Task: estimate the r²SCAN+D3(BJ) result for Pt5SSe8Te in P3m1 (-1% biaxial strain in the (0001) plane).
Answer: volume per atom 21.1 Å3/atom

Q: What does PET-OMat-S (machine-learned potential) give for Fe7Sn in I4/mmm (-3% uniaxial strain along [001], other dimensions held)?
A: The E_strain is 5.523 meV per atom and the σ (uniaxial, tension positive) is -4.802 GPa.

Q: What does SCAN+rVV10 give for SbPS in P4/nmm?
A: The electronic DOS in a window of about ±0.2 eV centered on the Fermi energy is 0.251 states/eV per atom.

Task: estimate the vdW-DF-cx result for orthorhombic iodine in Cmce.
Answer: computed band-gap energy 0.55 eV
When I (Cmce) is measured, the band gap is 1.3 eV.

Task: estimate the HSE06 result for LaMnPdSb2 in P4/nmm.
Answer: computed band-gap energy 0.00 eV

Q: What does PBEsol+DMFT give for Ta2RuCo3Ni2 in Cmmm?
A: The maximum dynamically screened moment of a d shell in the paramagnetic state is 0.355 μ_B, the max. instantaneous d moment is 1.475 μ_B and the QP mass enhancement is 1.588.

Task: estimate the PBEsol result for TiRuNi3Si3 in Amm2.
Answer: E_f -0.59 eV/atom

Q: What does PBEsol give for Cu7In in Fm-3m?
A: The electronic DOS in a window of about ±0.2 eV centered on the Fermi energy is 0.243 states/eV per atom.

Q: What does LDA+U give for TiGeO4 in Cm?
A: The computed band-gap energy is 2.80 eV.

Q: What does PET-OMAD-S (machine-learned potential) give for rorisite (CaFCl) (+1.2% biaxial strain in the (001) plane) (remark: without LO-TO splitting)?
A: The highest-frequency Γ mode without LO–TO splitting is 326 cm-1.

Q: What does r2SCAN give for La5Ag4Sn in P4/mmm (+3.38% shear strain between [110] and [001])?
A: The average nearest-neighbour interatomic distance is 3.260 angstrom, the d_min(Sn–first shell) is 3.321 angstrom and the longest Sn–X distance (X = first-shell neighbor) is 4.044 angstrom.

Q: What does PBEsol give for NaTbO2 in Imma?
A: The highest spin moment of any atom is 5.859 μ_B and the E − E(R-3m ordering) is 69.34 meV per atom.

Task: estimate the PBEsol result for URuGa in P-62m.
Answer: volume per atom 17.5 Å3/atom

Task: estimate the r2SCAN result for AlAgF6 in R-3 (-3% uniaxial strain along [0001], other dimensions held).
Answer: E_strain 4.825 meV per atom and σ (uniaxial, tension positive) -3.329 GPa

Task: estimate the SCAN result for Pb3MgS4 in P4/mmm.
Answer: volume per atom 24.7 Å3/atom

Task: estimate the WC result for MnFe5Pt2 in I4/mmm (on the lattice of MnFe5Co2).
Answer: net magnetization 1.67 μB per atom

Q: What does HSE06 give for Mn4Rh4CoIr3Si4 in P-43m?
A: The net magnetization is 1.25 μB per atom.

Task: estimate the r2SCAN result for Zr2Pt2GaBi in I-42d (-1% biaxial strain in the (110) plane).
Answer: volume per atom 21.1 Å3/atom

Q: What does HSE06+D3 give for carbonyl sulfide (COS) in R3m?
A: The volume per atom is 22.9 Å3/atom.

Q: What does evGW@r²SCAN give for In2HfSiO7 in Cm (+0.8% uniaxial strain along [001])?
A: The computed direct band gap is 5.501 eV.

Task: estimate the r2SCAN result for MgMnTeO6 in P312 (remark: not the ground state).
Answer: lowest ω_opt(Γ) (< 0 if imaginary) 186.5 cm-1

Task: estimate the r2SCAN result for CdSb2 in P-3m1.
Answer: computed band-gap energy 0.00 eV

Task: estimate the PBEsol result for KPtF3 in Pm-3m.
Answer: computed band-gap energy 0.00 eV

Q: What does SevenNet-0 (machine-learned potential) give for Sc4Co3 in R-3m?
A: The compression modulus is 83 GPa.

Q: What does r2SCAN give for Cd5ZnSe5Te in Pmm2?
A: The a is 4.321 angstrom, the unit cell dimension b is 4.341 angstrom, the cell length c is 18.44 angstrom, the ρ_calc is 5.520 g/cm³ and the average nearest-neighbour interatomic distance is 2.632 angstrom.

Task: estimate the DD-r²SCANH result for LiHfIrGe in F-43m.
Answer: computed band-gap energy 1.91 eV

Q: What does PBEsol give for Co2Pt4Ni3 in C2/m?
A: The E_f is -0.04 eV/atom.

Q: What does r2SCAN give for Cd2Hg2SeTe3 in P3m1?
A: The E_f is -0.38 eV/atom.

Task: estimate the r²SCAN0 result for Chevrel-phase Mo3Te4 (+0.8% biaxial strain in the (11-20) plane).
Answer: E_strain 0.140 meV per atom and average of the two in-plane principal stresses (tension taken as positive) 0.158 GPa

Task: estimate the MACE-MPA-0 (machine-learned potential) result for VMnFeMg in F-43m.
Answer: lowest ω_opt(Γ) (< 0 if imaginary) 159.2 cm-1

Q: What does HSE12 give for MnCu5Al in P4/mmm (remark: not the ground state)?
A: The net magnetization is 0.00 μB per atom.

Task: estimate the PBEsol result for LaZrN2 in P4/mmm.
Answer: elastic Debye temperature θ_D 517.6 K